Computed values

Formula & Symmetry & System & Theory & Remark & Result \\
\hline
orthorhombic Mg$_{2}$Cd$_{3}$S$_{4}$Se & Imm2, #44 & (001) plane strained biaxially by -0.75% & r²SCAN-L & - & E$_{strained}$ − E$_{unstrained}$ 0.576 meV per atom; average of the two in-plane principal stresses (tension taken as positive) -0.322 GPa \\
SrCaS2 & R-3m & +3% biaxial strain in the (10-10) plane, other dimensions held & DFT (r2SCAN) & - & E$_{strained}$ − E$_{unstrained}$ 17.48 meV per atom; average of the two in-plane principal stresses (tension taken as positive) 3.572 GPa \\
orthorhombic CaGeO$_{3}$ perovskite & - & uniaxial strain ∥ [001]: +0.5% & r²SCAN+D3(BJ) & - & E$_{strained}$ − E$_{unstrained}$ 0.222 meV per atom; uniaxial tensile stress (negative in compression) 1.392 GPa \\
NaCl-type GaN & - & uniaxial strain ∥ [001]: +2% & GFN1-xTB (tight binding) & - & E$_{strained}$ − E$_{unstrained}$ 2.341 meV per atom; uniaxial tensile stress (negative in compression) 3.312 GPa \\
KIF2 & P63/mmc & +1.5% biaxial strain in the (10-10) plane & WC & - & E$_{strained}$ − E$_{unstrained}$ 1.275 meV per atom; average of the two in-plane principal stresses (tension taken as positive) 0.512 GPa \\
CaSn2 & P-3m1 & +4.5% uniaxial strain along [11-20], other dimensions held & hybrid DFT (HSE06) & doubtful & E$_{strained}$ − E$_{unstrained}$ 13.56 meV per atom \\
RuSe2 & C2/m & +3.6% shear strain between [001] and [010] & r²SCAN+D3(BJ) & - & E$_{strained}$ − E$_{unstrained}$ 5.821 meV per atom; σ$_{shear}$ 2.558 GPa \\
trigonal SiC & P3m1, #156 & uniaxial strain ∥ [11$\bar{2}$0]: -3% & DFT (PBEsol) & - & E$_{strained}$ − E$_{unstrained}$ 14.28 meV per atom; uniaxial tensile stress (negative in compression) -15.05 GPa \\